## C₁₄H₂₀MnN₂S₁₀ [#2]
rVV10 results
lowest q = 0 optical phonon frequency ν_opt (minus sign if imaginary): 43.49 cm-1

## CrNi₄ [#87]
MEAM (force field) results
lowest q = 0 optical phonon frequency ν_opt (minus sign if imaginary): 199.3 cm-1